Simulation summary

Compound, System, Functional, Remark, Stable charge with the Fermi level at the VBM of 4H-SiC [e], Stable charge with the Fermi level at the CBM of 4H-SiC [e]
P on Si's site with added H near the interface of nitrided SiO2 on the polar faces of 4H-SiC, "4H-SiC (0001) Si-face/SiO2 after nitridation, interface 1, 5.8 Å into the 4H-SiC", HISS, one site in one model; shallow levels aren't counted; the passivant doesn't stay bonded at the defect, 2, 0.00